formula & case & method & remark & result \\
\hline
8-formula-unit perovskite BaZrO$_3$ cell containing 1 Bi and 1 Li in place of Ba atoms & most stable configuration found, fully relaxed, P4mm symmetry, pseudocubic a ≤ b ≤ c & DFT-PBEsol & not checked against measurements; includes local shifts around the defects & mean polar off-centring of zirconium along the a axis 0.000 Å; site-averaged Zr polar displacement δ$_b$ 0.000 Å; average c-axis polar displacement of zirconium atoms 0.106 Å \\
perovskite (SrZrO$_3$)_8 containing 1 Zr-site In and 1 O-site F & lowest-energy config. found, stress = 0, SG P1, pseudocubic a ≤ b ≤ c & DFT (LDA) & not checked against measurements; includes local shifts around the defects & mean polar off-centring of zirconium along the a axis 0.001 Å; site-averaged Zr polar displacement δ$_b$ 0.006 Å; average c-axis polar displacement of zirconium atoms 0.018 Å; ionic polarization calculated from formal charges 1.5 μC/cm² \\